Computed values

TlAg2CaF8 (space group P2/m) by DFT (r2SCAN) → size of the spin moment per silver atom with spin-orbit interaction included 0.32 μ_B, total ms (with SOC) 0.96 μB per formula unit